crystal; symmetry; case; functional; remark; result
Ca3Mn2Si3O12; I4_1/a, tetragonal; -; r2SCAN+U; -; "rms displacement along one axis at 0 K (Ca) 0.046 Å; rms displacement along one axis at 0 K (Mn) 0.037 Å; rms displacement along one axis at 0 K (Si) 0.040 Å; rms displacement along one axis at 0 K (O) 0.054 Å"
In3O3(PO4); R3m, rhombohedral; -; r2SCAN; -; "highest phonon frequency 1106 cm-1; highest longitudinal phonon frequency at gamma 1106 cm-1; mean phonon frequency 403 cm-1; Debye temperature of the mean phonon frequency 773 K; widest phonon gap 170 cm-1; zero point energy 74.9 meV/atom"
W2MoTe6; P-6m2, hexagonal; -; r2SCAN+rVV10; -; formation energy -0.15 eV per atom
hexagonal thulium orthoferrite; P6_3cm, hexagonal; -; r2SCAN+U and PBEsol+U; -; "largest longitudinal e 0.09 C/m²; largest longitudinal d 0.5 pC/N; largest shear d 0.7 pC/N; size of hydrostatic d 0.0 pC/N; largest longitudinal g 3.0 mV m/N; largest thickness coupling k2 0.0 %"
Cd2GeP4; Pnma; holes; r2SCAN with spin–orbit coupling; The undoped crystal's own electrons and holes change the coefficient by 10 μV/K or more up to 10¹⁸ per cm³ at 900 K, and the second set's often at heavier doping and lower temperature too. Those values hang on the gap, and on giving electrons and holes the same relaxation time. r2SCAN usually makes a gap too narrow. HSE06 gives these bands a gap of 1.26 eV; "Seebeck coefficient at 300 K (doping 1e+18 per cm³) 493 μV/K; Seebeck coefficient at 300 K (doping 1e+19 per cm³) 300 μV/K; Seebeck coefficient at 300 K (doping 1e+20 per cm³) 131 μV/K; Seebeck coefficient at 300 K (doping 1e+21 per cm³) 41 μV/K"
Al7S10; R32; holes; r2SCAN with spin–orbit coupling; -; "Seebeck coefficient at 300 K (doping 1e+18 per cm³) 698 μV/K; Seebeck coefficient at 300 K (doping 1e+19 per cm³) 500 μV/K; Seebeck coefficient at 300 K (doping 1e+20 per cm³) 300 μV/K; Seebeck coefficient at 300 K (doping 1e+21 per cm³) 87 μV/K"
TiGe2O6; C2/c, monoclinic; -; r2SCAN; -; "mean on site force constant (Ti) 393 N/m; mean on site force constant (Ge) 584 N/m; mean on site force constant (O) 288 N/m"
BiCu3S4; I-42m, tetragonal; -; r2SCAN; -; "highest phonon frequency 311 cm-1; mean phonon frequency 176 cm-1; Debye temperature of the mean phonon frequency 338 K; widest phonon gap 64 cm-1; zero point energy 32.7 meV/atom; isochoric specific heat at 298 K 0.351 J/(g K)"
SrCuScSe3; P21/m; -; r2SCAN; -; static dielectric constant 15.9
Ca(OH)Cl; P63mc; -; r2SCAN; -; "electron Frohlich coupling 2.42; electron polaron binding 117 meV; electron polaron mass 0.68 m_e; hole Frohlich coupling 5.91; mean longitudinal polar phonon 47 meV"
Zn2GaTaN4; Pmn2_1, orthorhombic; -; r2SCAN; -; "largest longitudinal e 0.78 C/m²; largest longitudinal d 4.4 pC/N; largest shear d 5.8 pC/N; size of hydrostatic d 0.5 pC/N; largest longitudinal g 37.4 mV m/N; largest thickness coupling k2 1.9 %"
RbInW2O8; P-3m1, trigonal; conduction electrons; HSE06 with spin–orbit coupling; The electrons are so heavy that they may hop rather than move in bands, which the calculation assumes; "Seebeck coefficient at 600 K (doping 1e+18 per cm³) -784 μV/K; Seebeck coefficient at 600 K (doping 1e+19 per cm³) -586 μV/K; Seebeck coefficient at 600 K (doping 1e+20 per cm³) -386 μV/K; Seebeck coefficient at 600 K (doping 1e+21 per cm³) -181 μV/K"
TbRu2CP; Cmcm, orthorhombic; -; r2SCAN; -; "plasma energy 3.2 eV; root mean square Fermi speed 0.45 ×10⁶ m/s; states of both spins at Fermi level 0.30 per eV per atom; electron phonon coupling lambda 0.30; transport electron phonon coupling 0.31; phonon energy below which half of the transport coupling lies 21 meV"
K3Si(NO3)F6; P63/mmc; -; r2SCAN; -; highest polar longitudinal frequency 1429 cm-1
Ba2Zn2O2TeSe; P3m1, trigonal; conduction electrons; r2SCAN with spin–orbit coupling; -; "highest power factor over relaxation time (300 K) 3.4 ×10¹⁰ W/(m K² s); highest power factor over relaxation time (600 K) 8.0 ×10¹⁰ W/(m K² s); highest power factor over relaxation time (900 K) 12 ×10¹⁰ W/(m K² s)"
GeSi3O8; P3221; Ge 3d core level, reference: germanium, in space group 227; r2SCAN; -; "binding energy from the valence band top 28.87 eV; binding energy shift -0.49 eV; initial state part of the shift -2.17 eV; screening part of the shift 1.68 eV"